Computed values

crystal & case & functional & remark & σ$_{MT}$(E = 100 eV) [Å²] & σ$_{MT}$(E = 300 eV) [Å²] & σ$_{MT}$(E = 1000 eV) [Å²] & σ$_{MT}$(E = 3000 eV) [Å²] \\
\hline
an isolated pair of neutral Re and Ir atoms & lowest electronic state found, classical scattering by the repulsive part of the potential, by centre-of-mass energy & scalar-relativistic LDA & not checked against measurements & 5.10 & 3.56 & 2.18 & 1.29 \\